Simulation summary

Compound; System; Functional; Remark; Result
amorphous Ga-Zn oxide (Ga:Zn = 1:5); Zn atom (bonded to 4 O at 1.95 to 2.00 Å), defect-free, quenched sample 3; r2SCAN with semicore states; "such values missed their lab check; a learned potential made the glass"; quadrupole coupling C_Q of ⁶⁷Zn -19.2 MHz
HF-modified H-Si(110) (originally one H on each top Si, 3.2 HF/nm² added); recoil ejection of H from the surface, kick along the outward normal to the H atom, which has 1 H-Si bond to the surface and lies 0.03 Å below the highest atom, 1.25 nm² cell at 0 K; r2SCAN molecular dynamics; not checked against measurements; "outward kinetic energy left to the H once it has escaped (estimated after a recoil of 4.369 eV) 0.14 eV; outward kinetic energy left to the H once it has escaped (estimated after a recoil of 5.711 eV) 1.61 eV"
pristine Mo(110) slab; "band of the C-C stretch of CH3 bonded to C (mixed with the rock of CH3 bonded to C; skeletal bend at S bonded to C and three Mo; one mode per cell) at the reacting site after the step EtSH → SEt* + H* (EtSH dissociates at a bond to H), 1.1 nm² cell"; r2SCAN+rVV10; the product may have lower forms; share of the named motion in the band 60 %
reaction SiH3CH3* → SiH2CH3* + H* on Si-terminated MnP-type RhSi(011) (axes b < a < c) precovered with 8.8 CH3 per nm²; 1.58 nm² cell; harmonic transition-state theory on optB88-vdW//rev-vdW-DF2; "the same calculation in rev-vdW-DF2 missed its lab check on clean surfaces' barriers; the layer has a lower arrangement that the search missed; the barrier may be too high, as the path starts above the reactants' lowest state; counts from the reactant's rearranged layer; the top may be too high, as its layer is in a higher form than the reactant's; the search may have missed a lower arrangement of the layer"; log10 of the reaction probability per collision from the gas (300 °C, if the layer doesn't block it) -14.1